Cu6Zn6Al in I4/mmm by DFT-r2SCAN => magnetic moment 0.00 μB per atom
Hf6MoZn5 in Cmmm, No. 65 by DFT-r2SCAN => magnetic moment 0.00 μB per atom
BiGeC2NH8S4 in P21, No. 4 by r²SCAN+rVV10 => magnetic moment 0.00 μB per atom
LiAgSc2S4 in Imma by DFT-r2SCAN => magnetic moment 0.00 μB per atom
TaNiB2 in C2/m, No. 12 by DFT-PBEsol => magnetic moment 0.00 μB per atom
Zr5Zn3 in Im-3m by DFT-r2SCAN => magnetic moment 0.00 μB per atom
tin(II) oxide in P-43n, No. 218 by r²SCAN+rVV10 => magnetic moment 0.00 μB per atom
Li4Cu3 in P6/mmm, No. 191 by DFT-r2SCAN => magnetic moment 0.00 μB per atom
Cs2NaAs3O9 in R3, No. 146 by DFT-r2SCAN => magnetic moment 0.00 μB per atom
NaSbTeO6 in P42nm, No. 102 by r²SCAN+rVV10 => magnetic moment 0.00 μB per atom
Ni4B9N9Br8 in P3m1, No. 156 by r²SCAN+rVV10 (remark: the magnetic order is undecided) => magnetic moment 0.27 μB per atom
Ac4RhH12 in Im-3m, No. 229 by DFT-r2SCAN => magnetic moment 0.00 μB per atom
NbVO3F in Cc, No. 9 by r²SCAN+U => magnetic moment 0.00 μB per atom
InV3O9 in C2/c, No. 15 by r²SCAN+U => magnetic moment 0.00 μB per atom
LuBeAsTe in P3m1, No. 156 by DFT-r2SCAN => magnetic moment 0.00 μB per atom
Cs3InSb2 in Ibam, No. 72 by r²SCAN+rVV10 => magnetic moment 0.00 μB per atom
BaPbLa2Ga2O8 in P2/m, No. 10 by DFT-r2SCAN => magnetic moment 0.00 μB per atom
Zr3Cu2AlN in Fd-3m, No. 227 by DFT-PBEsol => magnetic moment 0.00 μB per atom
Gd2NpO6 in Immm, No. 71 by r²SCAN+U (remark: the magnetic order is undecided) => magnetic moment 1.67 μB per atom
Ti10SiO22 in C2, No. 5 by r²SCANh => magnetic moment 0.00 μB per atom
NiPt4S5 in P42/mmc, No. 131 by DFT-r2SCAN => magnetic moment 0.00 μB per atom
Tl6Ti2O6S in C2/m, No. 12 by DFT-r2SCAN => magnetic moment 0.00 μB per atom
Mo2CF2 in P-3m1, No. 164 by r²SCAN+D4 => magnetic moment 0.00 μB per atom
Cs2PbGe in I41/a, No. 88 by DFT-r2SCAN => magnetic moment 0.00 μB per atom
Hf4TaN4 in I4/m by DFT-r2SCAN => magnetic moment 0.00 μB per atom
ZrNb6S8 in P-6m2, No. 187 by DFT-r2SCAN => magnetic moment 0.00 μB per atom
Ge3Si2O(PO4)6 in P-31c, No. 163 by DFT-HSE06 => magnetic moment 0.00 μB per atom
SrCaTa2Nb2O12 in P21, No. 4 by r²SCANh => magnetic moment 0.00 μB per atom
ErCoSb in F-43m, No. 216 by DFT-r2SCAN (remark: 4f moments left out) => magnetic moment 0.00 μB per atom
Eu3Ag2In9 in Immm, No. 71 by DFT-r2SCAN (remark: the magnetic order is undecided) => magnetic moment 0.00 μB per atom
ordered In0.25Al0.75P in I-42m, No. 121 by DFT-HSE06 => magnetic moment 0.00 μB per atom
ScMo6As2Se6 in R-3, No. 148 by DFT-r2SCAN => magnetic moment 0.00 μB per atom